Calculated properties

Q: What does r2SCAN give for the (100) surface of CuGe12Si16P3 (P1) (remark: may be polar)?
A: The surface energy γ is 1.23 J/m2.